Computed values

Calculations on I-substituted R3m InGaZnO4 (O-site fraction 1.56%, dopant density 7.7×10²⁰ cm⁻³) (Ga and Zn in different layers, q = 0 dopant with periodic images, nearest neighbors 1 Ga and 3 Zn, r2SCAN lattice of the undoped host, no SOC) with TASK on r2SCAN geometries (remark: not checked against measurements) yield an εF − εc for the undoped host with a jellium background at matched electron concentration of 0.925 eV.

With HSE06 on r2SCAN geometries, we obtain for Zn2SnO4 (P4122):H_O 3.12%, 1.5×10²¹ cm⁻³ (ordered neutral dopant array, site next to 3 zinc and 1 tin atoms, undoped r2SCAN cell, site symmetry 1, no spin-orbit coupling) (remark: not checked against measurements) an εF − εc for the undoped host with a jellium background at matched electron concentration of 1.439 eV.

With TASK on r2SCAN geometries, we obtain for cubic SrTiO3 (Pm-3m) with a 1.23% H fraction on the O sublattice (6.2×10²⁰ cm⁻³) (periodic charge-neutral doping, pristine r2SCAN lattice constants, SOC not included) (remark: not checked against measurements) an EF − EC (rigid-band approximation, undoped host at the same electron concentration) of 0.102 eV and a density of states at EF with the host bands unperturbed and EF shifted to give the same electron concentration of 1e+22 per eV per cm³.

Calculations on Sb-doped diamond (Fd-3m) with [Sb] = 1.4×10²¹ cm⁻³ (0.781 at.% on C sites) (periodic charge-neutral doping, pristine r2SCAN lattice constants, SOC not included) with TASK on r2SCAN geometries (remark: not checked against measurements) yield a Fermi level position above the CBM of 0.281 eV.

Calculations on heavily doped CdTe (F-43m) with 6.25% substitution of Te by Br ([Br] = 9.0×10²⁰ cm⁻³) (neutral dopants in a periodic supercell, lattice constants fixed at the undoped r2SCAN+rVV10 values, without SOC) with DFT (r2SCAN) (remark: not checked against measurements; the sampled k-points may miss some valleys) yield an εF − εc for the undoped host with a jellium background at matched electron concentration of 1.143 eV.

Calculations on Zn2SnO4 (P4122) with substitutional W_Sn on 6.25% of Sn sites, 7.7×10²⁰ /cm³ (periodic charge-neutral doping, pristine r2SCAN lattice constants, SOC not included) with LAK on r2SCAN geometries (remark: not checked against measurements; dopant states pin the Fermi level, so the carrier count is an estimate) yield an EF − EC (rigid-band approximation, undoped host at the same electron concentration) of 0.831 eV and a density of states at EF with the host bands unperturbed and EF shifted to give the same electron concentration of 1.3e+21 per eV per cm³.

With LAK on r2SCAN geometries, we obtain for cubic SrTiO3 (Pm-3m) with a 1.23% F fraction on the O sublattice (6.2×10²⁰ cm⁻³) (periodic charge-neutral doping, pristine r2SCAN lattice constants, SOC not included) (remark: not checked against measurements; forms that distort the whole host were lower) an εF − εc for the undoped host with a jellium background at matched electron concentration of 0.109 eV.

With LAK on r2SCAN geometries, we obtain for Si3Ge (P-4m2) with Te on 0.521% of the Si sites (1.9×10²⁰ cm⁻³) (ordered alloy, periodic array of neutral dopants, site beside 2 Si and 2 Ge, at the undoped r2SCAN lattice, site symmetry mm2, no spin-orbit coupling) (remark: not checked against measurements; another form is close in energy, and other methods may prefer it; the sampled k-points may miss some valleys) a Fermi level position above the CBM of 0.196 eV.

With LAK on r2SCAN geometries, we obtain for MgZnO2:Sb (space group Pmc2₁) with Sb substituting 6.25% of Mg, [Sb_Mg] = 1.3×10²¹ cm⁻³ (ordered alloy, neutral dopants (periodic supercell), pristine r2SCAN lattice, site symmetry Cs, spin-orbit coupling excluded) (remark: not checked against measurements; another form is close in energy, and other methods may prefer it) an εF − εc for the undoped host with a jellium background at matched electron concentration of 1.086 eV.

With LAK on r2SCAN geometries, we obtain for InGaZnO4 (R3m) with Zr on 4% of the Zn sites (4.9×10²⁰ cm⁻³) (crystal with Ga and Zn in separate layers, periodic array of neutral dopants, at the undoped r2SCAN lattice, no spin-orbit coupling) (remark: not checked against measurements) a Fermi level position above the CBM of 1.087 eV.

With TASK on r2SCAN geometries, we obtain for Al-doped wurtzite CdS (P6₃mc) with 6.25% of the Cd sites replaced by Al (1.2×10²¹ cm⁻³) (neutral dopants in a periodic supercell, lattice constants fixed at the undoped r2SCAN+rVV10 values, without SOC) (remark: not checked against measurements) an εF − εc for the undoped host with a jellium background at matched electron concentration of 1.227 eV.

With HSE06 on r2SCAN geometries, we obtain for ZnO:P (P63mc, [P] = 1.2×10²¹ cm⁻³, 2.78% of Zn sites) (neutral dopants repeated periodically, r2SCAN lattice constants of the undoped host, site symmetry m (Cs), SOC neglected) (remark: not checked against measurements; another form is close in energy, and other methods may prefer it) a Fermi level position above the CBM of 1.012 eV.

With LAK on r2SCAN geometries, we obtain for MgZnO2 (Pmc21) with Ga on 3.12% of the Zn sites (6.6×10²⁰ cm⁻³) (ordered alloy, periodic array of neutral dopants, at the undoped r2SCAN lattice, no spin-orbit coupling) (remark: not checked against measurements) an εF − εc for the undoped host with a jellium background at matched electron concentration of 0.741 eV.

Calculations on GaN:Zr (P6₃mc) with [Zr] = 6.1×10²⁰ cm⁻³ (1.39% of Ga sites) (periodic charge-neutral doping, pristine r2SCAN lattice constants, SOC not included) with DFT (r2SCAN) (remark: not checked against measurements) yield a Fermi level position above the CBM of 0.947 eV.

Calculations on Zr-substituted R3m InGaZnO4 (In-site fraction 4%, dopant density 4.9×10²⁰ cm⁻³) (layered Ga/Zn ordering, periodically repeated neutral impurities, r2SCAN lattice of the pure host crystal, spin-orbit coupling not included) with DFT (r2SCAN) (remark: not checked against measurements) yield an εF − εc for the undoped host with a jellium background at matched electron concentration of 0.789 eV.

With TASK on r2SCAN geometries, we obtain for SrTiO3 in the cubic Pm-3m structure with 12.5% of the Sr atoms replaced by Y (2.1×10²¹ cm⁻³) (periodic charge-neutral doping, pristine r2SCAN lattice constants, SOC not included) (remark: not checked against measurements; forms that distort the whole host were lower) a Fermi level position above the CBM of 0.212 eV.

Calculations on wurtzite CdS (P63mc) with Ga on 6.25% of the Cd sites (1.2×10²¹ cm⁻³) (periodic array of neutral dopants, at the undoped r2SCAN+rVV10 lattice, no spin-orbit coupling) with DFT (r2SCAN) (remark: not checked against measurements) yield an EF − EC (rigid-band approximation, undoped host at the same electron concentration) of 1.348 eV and a density of states at EF with the host bands unperturbed and EF shifted to give the same electron concentration of 2.3e+21 per eV per cm³.

Calculations on γ-InSe (R3m) with Br on 3.12% of the Se sites (5.3×10²⁰ cm⁻³) (bulk layered crystal, periodic array of neutral dopants, site beside 3 In (in its layer's upper half, along z), at the undoped r2SCAN+rVV10 lattice, site symmetry 3m, no spin-orbit coupling) with LAK on r2SCAN+rVV10 geometries (remark: not checked against measurements; another form is close in energy, and other methods may prefer it) yield an EF − EC (rigid-band approximation, undoped host at the same electron concentration) of 0.649 eV and a density of states at EF with the host bands unperturbed and EF shifted to give the same electron concentration of 5.2e+21 per eV per cm³.

With DFT (r2SCAN), we obtain for heavily doped CdTe (F-43m) with 6.25% substitution of Te by I ([I] = 9.0×10²⁰ cm⁻³) (neutral dopants in a periodic supercell, lattice constants fixed at the undoped r2SCAN+rVV10 values, without SOC) (remark: not checked against measurements; the sampled k-points may miss some valleys) an εF − εc for the undoped host with a jellium background at matched electron concentration of 1.143 eV.

Calculations on Si-doped AlP (F-43m, 6.25% of Al sites substituted, 1.5×10²¹ cm⁻³) (periodic charge-neutral doping, pristine r2SCAN lattice constants, SOC not included) with TASK on r2SCAN geometries (remark: not checked against measurements) yield a Fermi level position above the CBM of 0.502 eV.

With LAK on r2SCAN geometries, we obtain for SrTiO3 in the cubic Pm-3m structure with 4.17% of the O atoms replaced by Cl (2.1×10²¹ cm⁻³) (periodic charge-neutral doping, pristine r2SCAN lattice constants, SOC not included) (remark: not checked against measurements; forms that distort the whole host were lower) an εF − εc for the undoped host with a jellium background at matched electron concentration of 0.221 eV.

Calculations on wurtzite CdSe, space group P6₃mc (No. 186), doped with I at 1.39% of the Se sites (2.4×10^20 cm^-3) (neutral dopants in a periodic supercell, lattice constants fixed at the undoped r2SCAN+rVV10 values, without SOC) with DFT (r2SCAN) (remark: not checked against measurements) yield an EF − EC (rigid-band approximation, undoped host at the same electron concentration) of 0.813 eV and a density of states at EF with the host bands unperturbed and EF shifted to give the same electron concentration of 6.7e+20 per eV per cm³.

With TASK on r2SCAN geometries, we obtain for heavily doped InSb (F-43m) with 3.12% substitution of Sb by Se ([Se] = 4.5×10²⁰ cm⁻³) (neutral dopants in a periodic supercell, lattice constants fixed at the undoped r2SCAN+rVV10 values, without SOC) (remark: not checked against measurements; the Fermi level is uncertain; the sampled k-points may miss some valleys) a Fermi level position above the CBM of 1.061 eV.

Calculations on BN in the cubic F-43m structure with 1.56% of the B atoms replaced by Ge (1.3×10²¹ cm⁻³) (periodic charge-neutral doping, pristine r2SCAN lattice constants, SOC not included) with HSE06 on r2SCAN geometries (remark: not checked against measurements) yield a Fermi level position above the CBM of 0.497 eV.

Calculations on ZnO:Sc (P6₃mc) with [Sc] = 5.9×10²⁰ cm⁻³ (1.39% of Zn sites) (periodic charge-neutral doping, pristine r2SCAN lattice constants, SOC not included) with DFT (r2SCAN) (remark: not checked against measurements) yield an EF − EC (rigid-band approximation, undoped host at the same electron concentration) of 0.869 eV and a density of states at EF with the host bands unperturbed and EF shifted to give the same electron concentration of 1.4e+21 per eV per cm³.

Calculations on MgZnO2 (Pmc21) with Al on 6.25% of the Zn sites (1.3×10²¹ cm⁻³) (ordered alloy, periodic array of neutral dopants, at the undoped r2SCAN lattice, no spin-orbit coupling) with LAK on r2SCAN geometries (remark: not checked against measurements) yield an εF − εc for the undoped host with a jellium background at matched electron concentration of 1.086 eV.

With DFT (r2SCAN), we obtain for SrTiO3 in the cubic Pm-3m structure with 4.17% of the O atoms replaced by F (2.1×10²¹ cm⁻³) (periodic charge-neutral doping, pristine r2SCAN lattice constants, SOC not included) (remark: not checked against measurements; forms that distort the whole host were lower) a Fermi level position above the CBM of 0.208 eV.

With LAK on r2SCAN geometries, we obtain for S_P-doped InAlP2 (P-4m2) at 6.25% site fraction, 1.4×10²¹ S/cm³ (atomically ordered alloy, neutral dopants on a regular lattice, r2SCAN cell of the dopant-free crystal, SOC off) (remark: not checked against measurements; the sampled k-points may miss some valleys) an εF − εc for the undoped host with a jellium background at matched electron concentration of 0.355 eV.

With DFT (r2SCAN), we obtain for anatase-phase TiO2 (space group I41/amd) with 1.56% of the O atoms replaced by F (9.1×10²⁰ cm⁻³) (periodic charge-neutral doping, pristine r2SCAN lattice constants, SOC not included) (remark: not checked against measurements) an EF − EC (rigid-band approximation, undoped host at the same electron concentration) of 0.317 eV and a density of states at EF with the host bands unperturbed and EF shifted to give the same electron concentration of 5.3e+21 per eV per cm³.

With TASK on r2SCAN+rVV10 geometries, we obtain for bromine-doped 2H-MoTe2 (P63/mmc) at a doping level of 4.1×10²⁰ atoms/cm³ (1.56% Te-site substitution) (bulk layered host, neutral dopants in periodic supercell geometry, lattice held at undoped r2SCAN+rVV10 values, site sym. 3m, w/o SOC) (remark: not checked against measurements; another form is close in energy, and other methods may prefer it) an EF − EC (rigid-band approximation, undoped host at the same electron concentration) of 0.061 eV and a density of states at EF with the host bands unperturbed and EF shifted to give the same electron concentration of 1.2e+22 per eV per cm³.

Calculations on Hf-doped α-Ga2O3 (R-3c) with 6.25% of the Ga sites substituted (2.6×10²¹ cm⁻³) (periodic charge-neutral doping, pristine r2SCAN lattice constants, SOC not included) with TASK on r2SCAN geometries (remark: not checked against measurements) yield a Fermi level position above the CBM of 1.609 eV.

With DFT (r2SCAN), we obtain for As-doped Si3Ge (P-4m2, 1.04% of Si sites substituted, 3.8×10²⁰ cm⁻³) (long-range-ordered alloy, q = 0 dopant with periodic images, nearest neighbors 2 Si and 2 Ge, r2SCAN lattice of the undoped host, site point group mm2, no SOC) (remark: not checked against measurements; another form is close in energy, and other methods may prefer it; the sampled k-points may miss some valleys) an εF − εc for the undoped host with a jellium background at matched electron concentration of 0.298 eV.